Simulation summary

Within PET-OMat-S (machine-learned potential), tetragonal La2H5 (I41/amd) is found to have a formation energy of -0.64 eV/atom.
tetragonal CuInSn2 (P4/mmm) was studied in GGA-PBEsol, where its formation energy equals 0.05 eV/atom.
tetragonal TiMoN (I41md) was studied in LDA (remark: doubtful: it includes the strain energy of another functional's geometry), where its formation energy equals -1.10 eV/atom.
Within r²SCAN+rVV10, Hf3Zr2TaN6 (P3m1) (remark: doubtful: it includes the strain energy of another functional's geometry) is found to have a formation energy of -1.91 eV/atom.
Within r²SCAN, hexagonal ZrPdAg (P63/mmc) is found to have a formation energy of -0.43 eV/atom.
Within MACE-MPA-0 (machine-learned potential), orthorhombic Rb2Tl3AgO2S (Pmm2) is found to have a formation energy of -0.60 eV/atom.
Within optPBE-vdW, LaB2C6 (P6/mmm) is found to have a formation energy of -0.31 eV/atom.
tetragonal Ba2CaMg3 (P4/mmm) was studied in MACE-MPA-0 (machine-learned potential), where its formation energy equals -0.06 eV/atom.
hexagonal CaSb (P63/mmc) was studied in revTPSS (remark: doubtful: it includes the strain energy of another functional's geometry), where its formation energy equals -0.94 eV/atom.
Within GGA-PBEsol, tetragonal TlHBr2 (I4/mcm) is found to have a formation energy of -0.66 eV/atom.
hexagonal Bi2Ge3O9 (P63/m) was studied in LDA (remark: doubtful: it includes the strain energy of another functional's geometry), where its formation energy equals -1.83 eV/atom.
Within PET-OMat-S (machine-learned potential), Hf3Ti3Ge2Si (P-62m) is found to have a formation energy of -0.71 eV/atom.
Within LDA, monoclinic Pb3ZrTi2O9 (Pm) (remark: doubtful: it includes the strain energy of another functional's geometry) is found to have a formation energy of -2.67 eV/atom.
monoclinic Sn2PtSe6 (C2/m) was studied in vdW-DF2 (remark: doubtful: it includes the strain energy of another functional's geometry), where its formation energy equals -0.16 eV/atom.
Within GGA-PBEsol, tetragonal Mn3SiC (I4/mcm) (remark: doubtful) is found to have a formation energy of -0.34 eV/atom.
Within r²SCAN, hexagonal KHfBr3 (P63/mmc) is found to have a formation energy of -1.50 eV/atom.